## Ti2PBi [#194], neutral H interstitial, 32-atom simulation cell
r2SCAN+D3(BJ)+SOC results
DOS near E_F (about ±0.4 eV): 0.474 states/eV per atom

## Zr3RhGa5 [P31m], neutral Ga vacancy (9-fold site), 27-atom cell
DFT (PBEsol) results
DOS near E_F (about ±0.4 eV): 0.406 states/eV per atom